## Ca3Fe2W2O12 (R3m)
r²SCAN+U results
largest spin moment within a sphere: 4.02 μB

## Ca2Pt2AsP (Pmc21)
DFT (r2SCAN) results
electrons per atom (filled shells, P 3p): 4.1
band centre from the Fermi level (filled shells, P 3p): -4.27 eV

## La4NiIr3 (Pmm2)
DFT (r2SCAN) results
bulk modulus: 80 GPa

## Zn2CoF6 (R3)
hybrid DFT (HSE06) results
sizes of the largest moments within atomic spheres (Co): 2.64 μB

## Nb2V3W2 (C2/m)
DFT (r2SCAN) results
field gradient Vzz (Nb): -6.72 ×10²¹ V/m²
field gradient's asymmetry (Nb): 0.13
quadrupole coupling size (Nb): 52.0 MHz
highest NQR line (Nb): 8.65 MHz
field gradient Vzz (W): -8.12 ×10²¹ V/m²
field gradient's asymmetry (W): 0.46

## Pt2NbGa (P63/mmc)
DFT (r2SCAN) results
plasma frequency: 2.43 eV
rms Fermi velocity: 2.29 ×10⁵ m/s
resistivity times mean free path: 24.6 ×10⁻¹⁶ Ω m²
lowest plasma frequency: 2.05 eV
highest plasma frequency: 2.60 eV
resistivity times mean free path along best axis: 24.2 ×10⁻¹⁶ Ω m²

## Mg3IrSn3 (P63/mmc)
DFT (r2SCAN) results
reflectance (450 nm): 60 %
reflectance (550 nm): 64 %
reflectance (633 nm): 69 %
reflectance (650 nm): 69 %

## CaPt3P (P4mm)
DFT (r2SCAN) results
elastic constant (C11): 210 GPa
elastic constant (C12): 110 GPa
elastic constant (C13): 130 GPa
elastic constant (C33): 267 GPa
elastic constant (C44): 59.6 GPa
elastic constant (C66): 76.7 GPa